First-principles data

HSE06 (relaxed in HSE06) gives interstitial Cl in amorphous In-Ga-Zn-O with an In:Ga:Zn atomic ratio of 2:1:2 (for E<sub>F</sub> at the CB minimum and ½Cl<sub>2</sub> as the reservoir, at the position where Cl settles at charge -1 as chloride, with bond distances of 2.36 Å to Zn and of 2.58 and 2.83 Å to In) (remark: a learned potential made the glass; not checked against measurements; one site in one model; includes a lasting rearrangement of the glass; the glass itself moved as HSE06 relaxed it) a formation energy in charge state -1 of -1.40 eV.

optB88-vdW//rev-vdW-DF2 gives AlH(dmap) adsorbed on Ni(111) (dmap: 1-dimethylamino-2-propoxide) (remark: the same calculation in rev-vdW-DF2 missed its lab check; some starts fell apart, so it may be short-lived) an energy of formation from Al(s), CH<sub>4</sub>(g), H<sub>2</sub>O(g), NH<sub>3</sub>(g) and H<sub>2</sub>(g) of 2.04 eV.

DD-PBE0 gives interstitial F in amorphous In-Zn oxide (In:Zn = 2:1) (at a site where it rests at charge -1 as a fluoride ion, with F bonded to Zn at 2.16 Å, In at 2.25 Å, In at 2.35 Å, Fermi level at the conduction band minimum, against ½F2) (remark: a learned potential made the glass; not checked against measurements; one site in one model; includes a lasting rearrangement of the glass) a formation energy in charge state -1 of -3.26 eV.

HSE06+D3(BJ) predicts that a near-interface Se vacancy in the amorphous Al<sub>2</sub>O<sub>3</sub>/monolayer WSe<sub>2</sub> stack (1.5 Å into the monolayer WSe2 from interface 2, at a site bonded to 3 W, Fermi level at the VBM of monolayer WSe2, against trigonal Se) (remark: one site in one model; not checked against measurements) has a defect formation energy in charge state 0 of 3.63 eV and a defect formation energy in charge state -1 of 4.81 eV.

r2SCAN meta-GGA gives oxygen vacancy near the a-HfO<sub>2</sub>/a-In<sub>2</sub>O<sub>3</sub> interface (z = 4.1 Å into a-HfO<sub>2</sub> (z = 0 at interface 1), bonding neighbors: 4 Hf, E<sub>F</sub> = 0 at the a-In<sub>2</sub>O<sub>3</sub> VBM, O<sub>2</sub> molecules as chemical potential reference) (remark: one site in one model; the defect moves or rebonds away from this site; a lower structure may be missing; not checked against measurements) a defect formation energy in charge state +2 of -0.32 eV.

HSE06 hybrid DFT gives interstitial carbon close to the interface of Al<sub>2</sub>O<sub>3</sub> with the (0001) face of 4H-SiC (1.7 Å into the amorphous Al2O3 from interface 2, the C face, (000-1), of 4H-SiC against Al2O3, bonded to 1 Al + 2 O at charge 0, bonded to 2 Al + 1 O at charge -4, Fermi level at the VBM of 4H-SiC, against graphite) (remark: one site in one model; includes a wider rearrangement of the stack; its rebonding leaves an atom further out short of a bond; involves a charge that breaks a bond of the interface's own; the defect moves or rebonds away from this site; not converged with the cell's size; not checked against measurements) a defect formation energy in charge state -1 of 3.43 eV.

HISS predicts that interstitial carbon close to the interface of SiO<sub>2</sub> with the (1-100) face of 4H-SiC (0.6 Å into the amorphous SiO2 from interface 2, bonded to 1 O + 1 Si at charge +2, bonded to 3 Si at charge -2, Fermi level at the VBM of 4H-SiC, against graphite) (remark: one site in one model; includes a wider rearrangement of the stack; its rebonding leaves an atom further out short of a bond; the defect moves or rebonds away from this site; not checked against measurements) has a defect formation energy in charge state -2 of 11.67 eV.

HSE06+D3(BJ) predicts that O_i near the a-HfO<sub>2</sub>/1L-MoS<sub>2</sub> interface (0.1 Å into the monolayer MoS2 from interface 1, bonded to 1 S at charge 0, bonded to 1 H + 1 Hf at charge -2, Fermi level at the VBM of monolayer MoS2, against O2 molecules) (remark: one site in one model; the defect moves or rebonds away from this site; not checked against measurements) has a defect formation energy in charge state -2 of 2.29 eV.

RPBE//rev-vdW-DF2 predicts that CHOH adsorbate on Ru(0001) with a preadsorbed Me-amd density of 3.1 nm⁻² (1.59 nm² cell, Me-amd: N,N'-dimethylacetamidinate) (remark: the same calculation in rev-vdW-DF2 missed its lab check on clean surfaces; an adsorbed state may be short-lived) has a formation energy (gas-phase references: CH<sub>4</sub>, H<sub>2</sub>O, H<sub>2</sub>) of 2.81 eV.

optB88-vdW//rev-vdW-DF2 predicts that adsorbed cyclo[CCCHCHCHCH] on TiSi<sub>2</sub>(131) in the C54 structure with Si/Ti termination (lattice axes ordered a < b < c) (remark: the same calculation in rev-vdW-DF2 missed its lab check) has a formation energy (reference species: CH<sub>4</sub>(g), H<sub>2</sub>(g)) of 5.64 eV.

HISS predicts that H interstitial near the interface between Al<sub>2</sub>O<sub>3</sub> and In-terminated InAs(001) (4.5 Å into the amorphous Al2O3 from interface 2, the lower cation-terminated (001) face of InAs against Al2O3, bonded to 1 O at charge +1, bonded to 2 Al at charge -1, Fermi level at the VBM of InAs, against H2 molecules) (remark: one site in one model; includes a wider rearrangement of the stack; not converged with the cell's size; not checked against measurements) has a defect formation energy in charge state +1 of -1.69 eV.

rev-vdW-DF2 gives Ni(CH2CHCH2)Cp adsorbed on Si-terminated NiSi2(111) precovered with 5.2 CH2CHCH2 per nm² (lateral cell area: 1.15 nm²) (remark: this method missed its lab check on clean surfaces; the search may have missed a lower arrangement of the layer) an E<sub>form</sub> referenced to the isolated gas-phase Ni(allyl)Cp molecule of -0.57 eV.

r2SCAN meta-GGA predicts that interstitial H near the interface of SiO2 on Si0.75Ge0.25(001) strained to Si (0.9 Å into the amorphous SiO2 from interface 2, bonded to 1 O at charge +1, bonded to 1 Si at charge -1, Fermi level at the VBM of Si0.75Ge0.25, against H2 molecules) (remark: one site in one model; its rebonding leaves an atom further out short of a bond; not checked against measurements) has a defect formation energy in charge state 0 of 1.19 eV.

optB88-vdW//rev-vdW-DF2 gives Ta(CH<sub>3</sub>OH)(CH<sub>3</sub>O)<sub>4</sub>(NH<sub>2</sub>)* on the N-terminated ε-TaN(10-11) surface (remark: the same calculation in rev-vdW-DF2 missed its lab check; some starts fell apart, so it may be short-lived) an energy of formation from Ta(s), CH<sub>4</sub>(g), H<sub>2</sub>O(g), NH<sub>3</sub>(g) and H<sub>2</sub>(g) of -3.18 eV.

r2SCAN meta-GGA gives a vacant Ge site near the interface between a SiO<sub>2</sub> layer and the underlying Si<sub>0.5</sub>Ge<sub>0.5</sub>(001) held at the in-plane lattice constant of Si (d = 6.4 Å into Si<sub>0.5</sub>Ge<sub>0.5</sub>, interface 1, 2 Ge + 2 Si neighbours bonded to the site, E<sub>F</sub> at VBM of Si<sub>0.5</sub>Ge<sub>0.5</sub>, Ge reference) (remark: one site in one model; not checked against measurements) a defect formation energy in charge state -3 of 4.31 eV.

DD-PBE0 gives substitutional N on the O site in amorphous In-Zn-O (In:Zn = 5:1) (for E<sub>F</sub> at the conduction band minimum and ½N<sub>2</sub> and ½O<sub>2</sub> reservoirs, at the oxygen site formerly bound to indium at 2.04, 2.07 and 2.11 Å) (remark: a learned potential made the glass; not checked against measurements, and a related check on crystals missed; one site in one model; includes a lasting rearrangement of the glass) a formation energy in charge state -1 of 4.54 eV.